Formula & Symmetry & System & Method & Remark & Energy relative to the NiAs type structure [meV/atom] \\
\hline
CdSe & P63/mmc & started as C2/m & GGA-PBEsol & doubtful: it includes the strain energy of another functional's geometry & -29.93 \\
rock-salt ScP & - & - & PET-OMAD-S (machine-learned potential) & - & -148.2 \\
SnTe & F-43m & - & RPA@r²SCAN & - & 331.4 \\
PbTe & P63/mmc, hexagonal & hexagonal wurtzite as starting point & RPA@r²SCAN & - & 150.7 \\
NbS & P63/mmc, hexagonal & hexagonal wurtzite as starting point & HSEsol & doubtful: it includes the strain energy of another functional's geometry & 590.2 \\
HfPo & Fm-3m & - & HISS+SOC & doubtful: it includes the strain energy of another functional's geometry & 552.8 \\